{"compound": "Gd2RuGa4Sn2(001) slab", "space_group": "I4/mmm", "method": "r2SCAN", "surface energy per unit area [J m-2]": 0.60}
{"compound": "Sr8Ca15ZnSb16", "space_group": "Cm", "method": "HSEsol", "volume per atom [Å3/atom]": 34.9}
{"compound": "TiMo8(110) slab", "space_group": "I4/mmm", "method": "r2SCAN", "remark": "on the Mo side of (110), with the saddle 0.39 eV below the gas", "ΔE‡_diss from H2(g) (r²SCAN) [eV]": 0}
{"compound": "Hf5Ge4(010) slab", "space_group": "Pnma", "method": "r2SCAN", "remark": "on (010), next to Hf", "ΔE‡_diss from CH4(g) (r²SCAN) [eV]": 0.696, "E_FS(CH4 dissociation, adjacent fragments, r²SCAN) [eV]": -0.68, "TS energy for CH4 bond scission calculated with the r2SCAN meta-GGA [eV]": 0.70}
{"compound": "orthorhombic Y2TiO5", "space_group": "Pnma", "system": "neutral O vacancy, O-rich", "method": "r2SCAN", "formation energy E_f [eV]": 5.92}
{"compound": "CsCO2N5", "space_group": "C2/c", "method": "r2SCAN", "net spin moment [μ_B/atom]": 0.00}
{"compound": "Mg15BeW8O40", "space_group": "Cm", "method": "r²SCANh", "calculated band gap including spin-orbit coupling [eV]": 3.69, "density ρ [g/cm^3]": 5.49, "energy relative to competing phases [meV per atom]": 92}
{"compound": "Mg5VO6", "space_group": "C2/m", "method": "HSE06", "maximum atomic magnetic moment μ_max [μB]": 2.23, "magnetization [T]": 0.00, "energy by which FM order is favored over the best competing order [meV per magnetic atom]": -4}
{"compound": "Nb5Ge4(011) slab", "space_group": "Pnma", "method": "r2SCAN", "surface energy per unit area [J m-2]": 1.63}
{"compound": "PrPd3S4", "space_group": "Pm-3n", "method": "r2SCAN", "density ρ [g/cm^3]": 6.34, "energy relative to competing phases [meV per atom]": -25, "Fermi-level density of states [per eV per atom]": 0.44}
{"compound": "LiMgInSe3", "space_group": "Cm", "method": "r²SCAN+rVV10", "shear elastic modulus [GPa]": 15, "E [GPa]": 40}
{"compound": "Zn2GaO2N", "space_group": "Cmc21", "system": "carbon at an interstitial site", "method": "the study of a defect (r²SCAN, against HSE06's band edges)", "mid-gap defect formation energy in the most favourable chemical-potential limit [eV]": 2.82, "interstitial E_f at E_F = E_g/2 (elemental chemical potential) [eV]": 2.82}
{"compound": "NaGa(SO4)2", "space_group": "C2/m", "method": "r²SCAN+rVV10", "net spin moment [μ_B/atom]": 0.00}
{"compound": "NdMg5Ni(100) slab", "space_group": "Cmcm", "system": "nonmagnetic calculation", "method": "r2SCAN", "E_vac − E_F [eV]": 3.44}
{"compound": "V36C23S", "space_group": "Pmm2", "system": "no spin", "method": "r2SCAN", "enthalpy of formation [eV atom⁻¹]": -0.60}
{"compound": "MgAs2O6", "space_group": "P-31m", "method": "r²SCAN+U", "volume per atom [Å3/atom]": 10.0}